First-principles data

bare InAs(110) surface, surface As atom (bonded to 3 In; level with the surface's top heavy atom; one of 6 alike) by r2SCAN ΔSCF on r2SCAN+rVV10 geometries (remark: its calibration, in a metal, may not carry over) -> vacuum-referenced As 3d5/2 core-level binding energy calibrated against one experimental peak 45.21 eV
aqueous Si(OSiH3)(OH)F-OSiH3 + HF2⁻ reaction (Si–O cleavage, SiO2 cluster model), 3 additional explicit water molecules, 1 M etchant, associative mechanism by ωB97M-V/SMD//B3LYP-D4 (remark: this method missed its lab check) -> ΔG of the reactant complex vs. separated reactants (25 °C) 17.3 kJ mol⁻¹, Gibbs activation energy ΔG‡ of TS1 measured from the separate reactants (2 H transfers with formation of the Si-F bond, 25 °C) 34.4 kJ mol⁻¹, Gibbs free energy change for forming the intermediate adduct from the separated reactants at 25 °C 8.2 kJ mol⁻¹, Gibbs free energy of TS2 (Si–O bond cleavage with H transfer) relative to the separated reactants at 25 °C 42.1 kJ mol⁻¹, Gibbs energy ΔG of the post-reactive complex relative to the reactants at infinite separation (25 °C) -3.6 kJ mol⁻¹
cyclo[CH2CH2CH2CH2CH2CH2](a) → cyclo[CH2CH2CH2CH2CH2CH](a) + H(a) step on a Mo3Si(110) slab with Si termination by harmonic transition-state theory on rev-vdW-DF2 (remark: this method missed its lab check on barriers; the barrier may be too low, as DFT didn't follow the whole path) -> 200 °C forward rate constant, log10(k/s⁻¹) 0.1, 300 °C forward rate constant, log10(k/s⁻¹) 2.2, 400 °C forward rate constant, log10(k/s⁻¹) 3.7, log10 kb (s⁻¹ per site, unit coverages) at 300 °C 4.1, log10 of the reaction probability per incident gas molecule at 300 °C -9.0
reaction Mo((CH3)3CN)2(N(CH3)2)2(NH2)* → Mo((CH3)3CN)2(N(CH3)2)2(NH)* + H* on Mo/N-terminated β-Mo2N(001) by harmonic transition-state theory on rev-vdW-DF2 (remark: this method missed its lab check on barriers) -> 200 °C forward rate constant, log10(k/s⁻¹) 2.1, 300 °C forward rate constant, log10(k/s⁻¹) 4.2, 400 °C forward rate constant, log10(k/s⁻¹) 5.7, log10 kb (s⁻¹ per site, unit coverages) at 300 °C 2.1
non-crystalline Ga-Zn oxide of metal composition Ga:Zn = 5:1, O atom (neighbours Ga at 1.84 Å (which has 3 O), Zn at 1.87 Å (4 O), Ga at 1.94 Å (5 O); 2.63 Å from the defect) at an O vacancy (charge +1; the missing O was bonded to 2 Ga and 1 Zn; nearest metals Ga at 1.6 Å, Zn at 2.0 Å, Ga at 2.5 Å, Ga at 2.8 Å and Ga at 3.2 Å) by HSE06 on r2SCAN geometries (remark: not checked against measurements; a learned potential made the glass; this form is never the stable one in HSE06) -> A_iso(¹⁷O) -76.3 MHz, principal ¹⁷O HFCC (smallest in magnitude) -66.5 MHz, principal value of A(¹⁷O) with the second-largest magnitude -67.4 MHz, ¹⁷O HFC tensor principal value of greatest magnitude -94.9 MHz
dissociative electron capture by gaseous MgClI to give MgCl + I⁻ by B2GP-PLYP-D3(BJ)//ωB97X-D3(BJ) (remark: not checked against measurements) -> 0 K thermochemical threshold energy 0.44 eV
post-reaction complex of the gas-phase protolysis IrF6 + HCOOH → Ir(HCOO)F5 + HF, quartet electronic state by ωB97X-D3(BJ) -> entropy difference ΔS vs. free reactants (298 K, 1 bar) -119.7 J/(mol K), sum of Hirshfeld charges on the atoms of the first reactant -0.44 e, excess of spin-up over spin-down electrons on the first reactant's atoms 2.00
interstitial H in amorphous Ga-Zn oxide (Ga:Zn = 1:1) by r2SCAN + transition-state theory (remark: a learned potential made the glass; the activation energy is too high, to judge by measurements) -> sample-to-sample standard deviation of the diffusion activation energy, charge +1, 100–400 °C 0.11 eV
α-cristobalite SiO2(101) with 4.9 single silanols per nm², reaction O-SiH2I* + NH2 → O-SiHI* + NH3 (hydrogen abstraction by a radical; following O-H* + SiH2I2 → O-SiH2I* + HI; the grafted Si is bonded to one O of the surface), 1.63 nm² cell by rev-vdW-DF2//r2SCAN+rVV10 (remark: not checked against measurements; depends by tenths of an eV on whether the radical is hydrogen-bonded; depends on whether the radical takes a hydrogen bond) -> barrier height ΔE‡ referenced to the adsorbed reactant state -0.03 eV, transition-state energy relative to the separated reactants -0.63 eV, reverse barrier from the adsorbed products 1.09 eV, overall activation energy (maximum energy increase from any state to any later state, including desorption) 0.65 eV
gas-phase ligand-exchange reaction ScBr3 + Si2H6 → ScHBr2 + SiH3SiH2Br by collision-limit rate theory on ωB97M-V//ωB97X-D3(BJ) (remark: not checked against measurements; no saddle was found, and the real rate may be far lower) -> base-10 logarithm of an upper bound on the probability of reaction per collision (100 °C, high-pressure limit) -16.7, base-10 logarithm of an upper bound on the probability of reaction per collision (200 °C, high-pressure limit) -12.8, base-10 logarithm of an upper bound on the probability of reaction per collision (300 °C, high-pressure limit) -10.2, base-10 logarithm of an upper bound on the probability of reaction per collision (400 °C, high-pressure limit) -8.4
clean Ir(111), surface Ir atom (bonded to 9 Ir, and to N of the adsorbate; 0.1 Å above the adsorbate-free surface's top heavy atom) beside intact adsorbed aniline, adsorption density 0.98 nm⁻² by RPBE ΔSCF on r2SCAN+rVV10 geometries (remark: its lab check passed, but had no case like this) -> BE(Ir 4f7/2) relative to the Fermi edge with single-line experimental calibration 60.64 eV, Ir 4f7/2 BE shift from the substrate signal -0.17 eV
Ru(CH3C(CH2)CH3)Cl(CO)3 on Al-terminated RuAl(100) by rev-vdW-DF2 -> longest C-O bond length in the adsorbate 1.30 angstrom, r(Ru–Cl) within the adsorbate 2.66 angstrom
amorphous indium gallium zinc oxide with an atomic ratio of In:Ga:Zn = 3:1:2, O atom (neighbours Ga at 1.86 Å (which has 4 O), Ga at 1.96 Å (4 O), In at 2.27 Å (5 O), In at 2.57 Å (6 O); 2.08 Å from the defect) at an O vacancy (charge 0; the missing O was bonded to 1 In, 2 Ga and 1 Zn; nearest metals In at 1.7 Å, Ga at 2.0 Å, Zn at 2.1 Å, Ga at 2.2 Å and In at 3.7 Å), broadened by 1 eV, energy scale aligned to the experimental peak of ZnO by r2SCAN with a full core hole (remark: such values missed their lab check; a learned potential made the glass; it may ionize in a larger cell) -> E_onset (O K-edge, σ = 0.25 Mb) 532.07 eV, E_centroid (O K-edge XAS, 528–548 eV) 538.59 eV, E_peak (O K-edge XAS, peak 1 of 3) 533.6 eV, position of the 2nd of 3 oxygen K-edge absorption peaks 537.3 eV, E_peak (O K-edge absorption, peak 3 of 3) 541.1 eV
zinc blende InP in No. 216, Au replacing In (Au_In), total magnetization (μB): 3 for q = +1, 2 for q = 0 by DFT-r2SCAN (remark: the spin is unsure; a lower electronic state was found; one charge would lose its carrier to a band; such energies were too low in their lab check) -> vertical luminescence energy for conduction-band electron capture, initial defect charge +1 0.93 eV, vertical optical ionization energy, hole to the valence band, initial charge state +1 0.10 eV
clean Si(001)-(2×1) surface, band of the antisymmetric Si-Cl stretch of Cl bonded to Si (one mode per cell) at the reacting site after the step SiH2Cl2(g) → SiHCl2* + H* (at the two atoms of one dimer (bare Si and bare Si)), lateral cell size 2.4 nm² by DFT-PBEsol (remark: the product may have lower forms) -> harm. freq. 556 cm-1
first-order saddle point on the gas-phase protolysis pathway from Co(CH2CHCH2)(CO)3 + HCOOH to Co(HCOO)(CO)3 + CH3CHCH2, along the singlet reaction coordinate by ωB97X-D3(BJ) -> abs(ν_imag) 1361 cm-1, sum of Hirshfeld charges on the atoms of the first reactant 0.18 e
H interstitial in amorphous In-Ga-Zn-O (In:Ga:Zn = 5:1:6), site-averaged by HSE06 (relaxed in HSE06) (remark: a learned potential made the glass; not checked against measurements) -> lowest single-hop oxygen-to-oxygen proton migration barrier, charge +1 0.61 eV
clean Ru(0001), Ti atom (in Cl2Ti; bonded to 2 Cl, and to 4 Ru of the surface) of the adsorbed product of the step TiCl3* → TiCl2* + Cl* (earlier: TiCl4 dissociates at its bond to Cl), adsorption density 0.99 nm⁻² by r2SCAN on r2SCAN+rVV10 geometries (remark: the product may have lower forms) -> Bader charge on Ti in the ground state 1.45 e, QTAIM charge of Ti in the presence of the core hole, including the hole's charge 1.10 e, Bader electrons gained by the adsorbate upon core-hole creation (overestimates the charge transfer) 1.26
bond-breaking step that turns adsorbed Ti(NH)Cl₃ into adsorbed TiNCl₃ plus hydrogen adatom on N/Ti-terminated TiN(100) by harmonic transition-state theory on r2SCAN+rVV10//rev-vdW-DF2 (remark: the same calculation in rev-vdW-DF2 missed its lab check on barriers) -> 200 °C forward rate constant, log10(k/s⁻¹) -3.1, 300 °C forward rate constant, log10(k/s⁻¹) -0.4, 400 °C forward rate constant, log10(k/s⁻¹) 1.5, log10 kb (s⁻¹ per site, unit coverages) at 300 °C 6.5
InGaZnO4 in the amorphous state, Ga atom (bonded to 4 O; 3.22 Å from the defect) at interstitial H (charge -1; as H on metal; nearest metals Ga at 1.7 Å, Zn at 1.7 Å, Zn at 2.8 Å, Ga at 3.1 Å and Zn at 3.2 Å) by HSE06 on r2SCAN geometries (remark: such values missed their lab check; a learned potential made the glass; usually not the lowest form at this charge) -> ⁷¹Ga quadrupolar coupling constant C_Q 13.1 MHz
OH-terminated hexagonal La2O3(0001) at a coverage of 10.0 OH nm⁻², reaction aniline → NHPh* + H* (by N-H scission), lateral cell area: 1.20 nm² by ωB97M-V//r2SCAN+rVV10 (remark: r2SCAN+rVV10 missed its lab check on barriers; includes a rearrangement of the surface; the slab has a lower form; the surface has many forms, and lower ones may exist) -> transition-state energy relative to the adsorbed state 0.52 eV
O vacancy with added N near the amorphous SiO2/amorphous InGaZnO4 interface (model 2), distance from interface 1 into the amorphous InGaZnO4: 0.5 Å by DFT-HSE06 (remark: one site in one model) -> integrated spin density in charge state +2 1 μ_B, d_min of the N atom (bond to O, q = +2) 1.416 angstrom, intrinsic atomic orbital (IAO) partial charge of N in charge state +2 -0.50 e, Hirshfeld spin population of the most spin-polarized atom, N, charge state +2 0.63 μ_B
wurtzite-structure GaN containing 12.5 at.% magnesium and 4.17 at.% molybdenum relative to total cations, cell and ions relaxed to zero stress, single Ga40Mg6Mo2N48 SQS cell by DFT-HSE06 (remark: this method missed its lab check) -> calculated energy gap (counting any defect levels) 2.10 eV
amorphous La2O3 on amorphous HfO2, model's 8 O atoms bonded to three La and one Hf in the amorphous La2O3 in a stack by PBEsol on HSE06 geometries (remark: atoms' shifts narrowly missed their lab check; one small model of the interface) -> site-averaged O 1s XPS binding energy shift from the mean peak position inside the amorphous La2O3 (initial-state approximation) 0.47 eV, lower end of the range of initial-state O 1s binding energy shifts from the average line inside the amorphous La2O3 0.19 eV, max. initial-state O 1s BE shift (vs. mean BE inside the a-La2O3) 0.67 eV